transition-state theory on optB88-vdW//r2SCAN+rVV10 run on clean W(110), reaction HfCp(OMe)3 → C8H13HfO3* + H* (by C-H scission; HfCp(OMe)3 = (cyclopentadienyl)trimethoxohafnium) at a full inhibitor layer of butanethiol (bound by BuSH → C4H9S* + ½ H2; 6.1 per nm²), supercell area 1.48 nm², p_gas = 10 Pa (remark: not checked against measurements; from a constrained structure, not a true saddle; the final products' energy is unknown; the inhibitors move aside, over an unknown barrier; with estimated vibrations) finished: log10 of the net rate per site in s⁻¹, ignoring competing reactions (150 °C) = -70.1, log10 of the net rate per site in s⁻¹, ignoring competing reactions (250 °C) = -58.1, log10 of the net rate per site in s⁻¹, ignoring competing reactions (350 °C) = -50.0
rev-vdW-DF2//r2SCAN+rVV10 run on clean Cu(111), reaction Cu-[C4H11Si]* + HfCl4 → Cu-HfCl3* + [C4H11Si]Cl at a full inhibitor layer of butylsilane (bound by SiH3(nBu) → SiC4H11* + ½ H2; 6.1 per nm²), less one molecule per cell,, 1.48 nm² supercell (remark: not checked against measurements) finished: reaction energy (from the separated reactants to the adsorbed products) = 1.64 eV, reaction energy (from the separated reactants to the separated products) = 0.89 eV
r2SCAN+rVV10 run on Si(100)-(2×1):H with one H per dimer atom, H2 adsorbed on a full inhibitor layer of butylphosphonic acid (bound by BuPO3H2 + H* → PC4H10O3* + H2; 5.1 per nm²), 1.18 nm² supercell (remark: this method missed its lab check on layers' densities and losses) finished: molecular adsorption energy (negative if bound) = -0.04 eV
r2SCAN+rVV10 run on clean (100) surface of TiN, GaCl3 adsorbed on a full inhibitor layer of aniline (bound by aniline → C6H6N* + ½ H2; 4.5 per nm²), less one molecule per cell,, 1.78 nm² supercell (remark: not checked against measurements) finished: molecular adsorption energy (negative if bound) = -1.79 eV
transition-state theory on HSE06-D3(BJ)//r2SCAN+rVV10 run on amorphous Si3N4 with 4.3 NH2 and 4.3 NH per nm², carrying the product of N-H* + CoCp2 → N-Co(C5H5)* + CpH, reaction Co(C5H5)* + H2 → CoH(C5H5)* + H* (with that H on an atom that held the fragment), supercell area 1.16 nm², p_gas = 10 Pa (remark: not checked against measurements; a bond of the adsorbed molecule is much longer than in the gas; includes a rearrangement of the surface; its edge-sharing tetrahedra may be unusually reactive; one patch of a glass that a learned potential made; the precursor's own reaction is doubtful; the reference surface relaxed to a lower form; the slab has a lower form) finished: Arrhenius activation energy of the reaction from the adsorbed state (250 °C) = 0.63 eV, log10 of the rate constant of the reaction from the adsorbed state in s⁻¹ (250 °C) = 7.3, log10 of the forward rate per site in s⁻¹, ignoring the reverse reaction (250 °C) = -1.1
rev-vdW-DF2//r2SCAN+rVV10 run on methylated amorphous SiO2 (a model of SiOCH), with 2.8 Si-CH3 and 1.4 OH per nm², reaction O-H* + Ir(MeCp)(chd) → O-Ir(chd)* + MeCpH (Ir(MeCp)(chd) = (1,3-cyclohexadiene)(methylcyclopentadienyl)iridium), 1.45 nm² cell (remark: r2SCAN+rVV10 missed its lab check on barriers; one patch of a glass that a learned potential made; the slab may have a lower form) finished: activation barrier (from the adsorbed state) = 1.47 eV, transition-state energy (relative to the separated reactants) = 0.77 eV
transition-state theory on optB88-vdW//r2SCAN+rVV10 run on clean Ru(0001), reaction HfCp(NMe2)3 → Hf(C5H5)(NMe2)2* + NMe2* (HfCp(NMe2)3 = (cyclopentadienyl)tris(dimethylamido)hafnium) at a full inhibitor layer of butyltrihydroxysilane (bound by Si(nBu)(OH)3 → SiC4H11O3* + ½ H2; 5.1 per nm²), supercell area 1.57 nm², p_gas = 10 Pa (remark: not checked against measurements; a surface atom is drawn up, over an unknown barrier; from a constrained structure, not a true saddle; with estimated vibrations) finished: log10 of the rate constant of the reaction from the adsorbed state in s⁻¹ (250 °C) = -44.9
transition-state theory on r2SCAN+rVV10 run on amorphous MoO3 surface bearing 4.1 OH groups per square nanometer, a model of the native oxide on Mo metal, tetrakis(dimethylamido)hafnium adsorbed on a full inhibitor layer of bis(dimethylamino)dimethylsilane (bound by SiMe2(NMe2)2 + H* → SiC4H12N* + C2H7N; 2.0 per nm²), less one molecule per cell,, 1.46 nm² supercell (remark: not checked against measurements; one patch of a glass that a learned potential made; with estimated vibrations) finished: Arrhenius activation energy of molecular desorption (250 °C) = 1.98 eV, log10 of the prefactor of molecular desorption in s⁻¹ (250 °C) = 20.4, log10 of the rate constant of molecular desorption in s⁻¹ (150 °C) = -3.2, log10 of the rate constant of molecular desorption in s⁻¹ (250 °C) = 1.3, log10 of the rate constant of molecular desorption in s⁻¹ (350 °C) = 4.4
transition-state theory on rev-vdW-DF2//r2SCAN+rVV10 run on aminated monoclinic HfO2(001), with 3.8 bridging NH2 and 3.8 bridging OH per nm², reaction [C6H6N]* + HfCl4 → Cl* + [C6H6N]HfCl3 at a full inhibitor layer of aniline (bound by aniline + NH2* → C6H6N* + NH3; 3.8 per nm²), 1.06 nm² cell, gas at 10 Pa (remark: not checked against measurements; in the adsorbed product the ligand only bridges to the surface; no saddle was found; the products lie above the transition state; the slab has a lower form; with estimated vibrations) finished: log10 of the net rate per site in s⁻¹, ignoring competing reactions (150 °C) = -6.8, log10 of the net rate per site in s⁻¹, ignoring competing reactions (250 °C) = -4.5, log10 of the net rate per site in s⁻¹, ignoring competing reactions (350 °C) = -2.9
r2SCAN+rVV10 run on non-crystalline InGaZnO4 with 6.9 surface OH groups per square nanometer, reaction Ru(dmbd)(CO)3 → Ru(dmbd)(CO)2* + CO (Ru(dmbd)(CO)3 = tricarbonyl(2,3-dimethylbutadiene)ruthenium), 1.16 nm² supercell (remark: not checked against measurements; one patch of a glass that a learned potential made; the slab has a lower form) finished: reaction energy (from the separated reactants to the adsorbed products) = 0.04 eV, reaction energy (from the separated reactants to the separated products) = 0.38 eV, desorption energy of the gaseous product = 0.34 eV
transition-state theory on optB88-vdW//r2SCAN+rVV10 run on clean Ir(111), reaction [C4H9S]* + HfCl4 → Cl* + [C4H9S]HfCl3 at a full inhibitor layer of butanethiol (bound by BuSH → C4H9S* + ½ H2; 5.7 per nm²), less one molecule per cell,, supercell area 1.59 nm², p_gas = 10 Pa (remark: not checked against measurements; from a constrained structure, not a true saddle; the top may be a constrained point on the way into the layer; with estimated vibrations) finished: Arrhenius activation energy of the reaction from the adsorbed state (250 °C) = 1.65 eV, log10 of the rate constant of the reaction from the adsorbed state in s⁻¹ (250 °C) = -2.4, log10 of the reaction probability per collision (250 °C) = -12.4
r2SCAN+rVV10 run on clean Co(0001), MoO2Cl2 adsorbed on a full inhibitor layer of trimethoxy(propyl)silane (bound by Si(nPr)(OMe)3 → SiC6H15O3* + ½ H2; 1.4 per nm²), less one molecule per cell,, 1.47 nm² supercell (remark: not checked against measurements) finished: molecular adsorption energy (negative if bound) = -2.88 eV
transition-state theory on r2SCAN+rVV10 run on Si0.5Ge0.5(100) carrying OH on the Si and H on the Ge of each dimer, alternately on either side of the row, bis(ethylcyclopentadienyl)ruthenium adsorbed on a full inhibitor layer of (dimethylamino)trimethylsilane (bound by SiMe3(NMe2) + H* → SiC3H9* + C2H7N; 3.3 per nm²), less one molecule per cell,, 1.22 nm² supercell (remark: not checked against measurements; one random arrangement of the alloy; with estimated vibrations) finished: Arrhenius activation energy of molecular desorption (250 °C) = 0.81 eV, log10 of the prefactor of molecular desorption in s⁻¹ (250 °C) = 18.2, log10 of the rate constant of molecular desorption in s⁻¹ (150 °C) = 8.5, log10 of the rate constant of molecular desorption in s⁻¹ (250 °C) = 10.4, log10 of the rate constant of molecular desorption in s⁻¹ (350 °C) = 11.7
RPBE//r2SCAN+rVV10 run on bare cubic TaN(100), distorted, reaction BuSH → SBu* + H* (by S-H scission, on the surface's metal atoms; BuSH = butanethiol), 1.54 nm² cell (remark: r2SCAN+rVV10 missed its lab check on barriers; a structure isn't fully relaxed; its electronic state is in doubt; the ideal slab's distortion is peculiar to this cell) finished: activation barrier (from the adsorbed state) = 0.11 eV, transition-state energy (relative to the separated reactants) = 0.11 eV
transition-state theory on HSE06-D3(BJ)//r2SCAN+rVV10 run on OH-terminated wz-CoO(0001), 5.7 bridge-bonded OH per nm², a model for cobalt's native oxide, tricarbonyl(trimethylenemethane)ruthenium adsorbed on a full inhibitor layer of (dimethylamino)trimethylsilane (bound by SiMe3(NMe2) + H* → SiC3H9* + C2H7N; 2.8 per nm²), less one molecule per cell,, 1.40 nm² supercell (remark: not checked against measurements; with estimated vibrations) finished: Arrhenius activation energy of molecular desorption (250 °C) = 0.74 eV, log10 of the rate constant of molecular desorption in s⁻¹ (150 °C) = 8.7, log10 of the rate constant of molecular desorption in s⁻¹ (250 °C) = 10.4, log10 of the rate constant of molecular desorption in s⁻¹ (350 °C) = 11.6
optB88-vdW//r2SCAN+rVV10 run on clean Mo(110), reaction [C8H17S]* + MoO2Cl2 → Cl* + [C8H17S]MoO2Cl at a full inhibitor layer of 1-octanethiol (bound by OctSH → C8H17S* + ½ H2; 5.9 per nm²), less one molecule per cell,, 1.54 nm² supercell (remark: not checked against measurements; the reference layer relaxed to a lower form; the top may be a constrained point on the way into the layer) finished: transition-state energy (relative to the separated reactants) = -0.15 eV
r2SCAN+rVV10 run on amorphous WO3 with 4.1 OH per nm² (a model of tungsten's native oxide), reaction O-H* + HfCl4 → O-HfCl3* + HCl at a full inhibitor layer of 3-hexyne (bound by hexyne + H* → C6H11*; 2.7 per nm²), 1.46 nm² cell (remark: not checked against measurements; from a constrained structure, not a true saddle; one patch of a glass that a learned potential made; the products lie above the transition state) finished: transition-state energy (relative to the separated reactants) = 0.51 eV, shift of the transition-state energy by the inhibitor (inhibited less uninhibited surface, each at its best site) = 1.33 eV
transition-state theory on r2SCAN+rVV10 run on clean Pt(111), reaction [C4H9O3P]H* + Hf(NMe2)4 → [C4H9O3P]Hf(NMe2)3* + HNMe2 (Hf(NMe2)4 = tetrakis(dimethylamido)hafnium) at a full inhibitor layer of butylphosphonic acid (bound by BuPO3H2 → PC4H10O3* + ½ H2; 4.8 per nm²), less one molecule per cell,, supercell area 1.67 nm², p_gas = 10 Pa (remark: not checked against measurements; an upper limit; the reference layer relaxed to a lower form; with estimated vibrations) finished: Arrhenius activation energy of desorption of the gaseous product (250 °C) = 1.25 eV, log10 of the prefactor of desorption of the gaseous product in s⁻¹ (250 °C) = 17.5, log10 of the rate constant of desorption of the gaseous product in s⁻¹ (250 °C) = 5.4, log10 of the reaction probability per collision (250 °C) = 0.0
transition-state theory on ωB97M-V//r2SCAN+rVV10 run on a-Ta2O5 (4.7 OH/nm²) bearing O-Ru(EtCp)* formed by O-H* + Ru(EtCp)(dmpd) → O-Ru(EtCp)* + Hdmpd, H2 adsorbed, 1.27 nm² supercell (remark: not checked against measurements; a bond of the adsorbed molecule is much longer than in the gas; one patch of a glass that a learned potential made; the precursor's own reaction is doubtful; the slab has a lower form) finished: Arrhenius activation energy of molecular desorption (250 °C) = 0.47 eV, log10 of the rate constant of molecular desorption in s⁻¹ (150 °C) = 9.9, log10 of the rate constant of molecular desorption in s⁻¹ (250 °C) = 10.9, log10 of the rate constant of molecular desorption in s⁻¹ (350 °C) = 11.7, log10 of the rate constant of molecular desorption in s⁻¹ (450 °C) = 12.2
RPBE//r2SCAN+rVV10 run on disordered RuO2 layer on Ru(0001), with 3.8 OH per nm² (a model of ruthenium's native oxide), carrying the product of O-H* + RuO4 → O-RuO3(OH)*, reaction RuO3(OH)* + H2 → (RuO3(OH)·H2)* (with its H-H bond parted), 1.57 nm² supercell (remark: not checked against measurements; its electronic state is in doubt; one patch of a glass that a learned potential made; the reference surface relaxed to a lower form; the surface rearranged as it relaxed) finished: activation barrier (from the adsorbed state) = 0.78 eV, transition-state energy (relative to the separated reactants) = 1.17 eV, reaction energy (from the separated reactants to the adsorbed products) = -1.35 eV
transition-state theory on r2SCAN+rVV10 run on 4H-SiC(0001) surface with one OH group bonded to each topmost Si, reaction Mo(PhEt)2 → Mo(PhEt)* + PhEt (Mo(PhEt)2 = bis(ethylbenzene)molybdenum), supercell area 0.98 nm², p_gas = 10 Pa (remark: not checked against measurements; on the hexagonally stacked one of this polytype's two terraces; the path was followed in a higher electronic state) finished: Arrhenius activation energy of desorption of the gaseous product (250 °C) = 0.57 eV, log10 of the prefactor of desorption of the gaseous product in s⁻¹ (250 °C) = 17.2, log10 of the rate constant of desorption of the gaseous product in s⁻¹ (250 °C) = 11.8